Computed values

Crystal  Symmetry  Functional  Remark  Lowest q = 0 optical phonon frequency ν$_{opt}$ (minus sign if imaginary) [cm-1]
Bi$_3$AsSe$_2$  C2/c, No. 15  PET-OMat-S (machine-learned potential)  doubtful: it relaxed to a cell whose proportions differ from the given one's by over 8%  32.83
Ga2AlBAs4  Cm  DFT (PBEsol)  -  65.80
Sc$_2$Rh$_4$Pt$_2$B  I4/mmm, No. 139  SevenNet-0 (machine-learned potential)  -  54.43
Pd$_2$AuBi$_4$  R$\bar{3}$m, No. 166  DFT (PBEsol)  -  45.88
KSrSb  P6$_3$/mmc, No. 194  DFT (PBEsol)  -  70.16
CoPt2Cu2  R3m  EAM (force field)  -  41.83
MgZn2S2Te  Imm2  DFT (PBEsol)  -  54.15
IrCoPtAl  P4mm  PET-OMat-S (machine-learned potential)  -  76.15
Co3PtNi2  P3m1  PET-OMat-S (machine-learned potential)  -  61.10
KSrRhH$_6$  F$\bar{4}$3m, No. 216  PET-OMat-S (machine-learned potential)  -  111.3
CaCuAs  I4$_1$md, No. 109  MACE-MPA-0 (machine-learned potential)  -  80.15
Cd$_2$Hg$_2$ZnTe$_5$  I$\bar{4}$m2, No. 119  DFT (PBEsol)  -  19.62
La$_3$PdZn  C2/m, No. 12  DFT (PBEsol)  -  34.31
Ba$_2$Sr$_3$Ca$_4$  C2/m, No. 12  DFT (PBEsol)  -  47.49
SrMg$_5$P$_4$  P$\bar{3}$m1, No. 164  DFT (PBEsol)  -  87.76
Mg$_2$Cd$_3$SSe$_4$  R3m, No. 160  DFT (PBEsol)  -  24.76
FeCo$_4$Pt$_5$  Pmmm, No. 47  MACE-MPA-0 (machine-learned potential)  -  49.50
Li$_2$Ba$_2$ZrS$_5$  C2/m, No. 12  PET-OMat-S (machine-learned potential)  -  -49.68
Sr$_2$PdNiAs$_4$  Amm2, No. 38  DFT (PBEsol)  -  73.24
Hf$_2$As  P$\bar{6}$2m, No. 189  DFT (PBEsol)  -  -65.59
Ca2GaGeAs  P21/m  PET-OMAD-S (machine-learned potential)  -  49.89
RbSr2TaO5  Immm  SevenNet-0 (machine-learned potential)  -  68.83
NbPtCu  P$\bar{6}$m2, No. 187  DFT (PBEsol)  -  80.51
Sc$_6$RuCo  I4/mmm, No. 139  MACE-MPA-0 (machine-learned potential)  -  101.3
CaLa$_2$Ni$_4$Ga$_2$  C2/m, No. 12  DFT (PBEsol)  -  68.02
Ca$_2$ZnO$_3$  Cmc2$_1$, No. 36  rigid-ion Morse (force field)  -  111.2
Ca$_2$Zn$_3$Al  P6$_3$/mmc, No. 194  DFT (PBEsol)  -  84.23
Fe$_6$CoPt$_2$Ni  P4mm, No. 99  DFT (PBEsol)  -  59.69
CoPTe  P2$_1$/c, No. 14  DFT (PBEsol)  -  96.11
ZrIrPdAl  F$\bar{4}$3m, No. 216  DFT (PBEsol)  -  89.70
ZrNi$_5$Al$_4$  P4/mmm, No. 123  PET-OMat-S (machine-learned potential)  -  81.46
V4Pt5Au  P4/mmm  DFT (PBEsol)  -  38.47